Simulation summary

Compound, Case, Theory, Remark, Result
Mo(110) with 3.6 F per nm² on its terrace, "etch step *MoF3 + *F → MoF4(g) (the Mo is an adatom, and takes F from the terrace), 1.12 nm² cell", RPBE//r2SCAN+rVV10, not checked against measurements; a structure isn't fully relaxed; the open-shell product is less sure, E_des(product) 2.43 eV; energy cost of releasing the gaseous product from its lowest adsorbed form found 2.91 eV
clean Ru(0001) surface, "tricarbonyl(trimethylenemethane)ruthenium adsorbed on a full inhibitor layer of pivalic acid (bound by tBuCOOH → C5H9O2* + ½ H2; 3.8 per nm²), less one molecule per cell,, 1.57 nm² cell", transition-state theory on r2SCAN+rVV10, not checked against measurements; it binds more strongly between the inhibitors; with estimated vibrations, decadic logarithm of the molecular desorption rate constant in s⁻¹ at 150 °C 12.2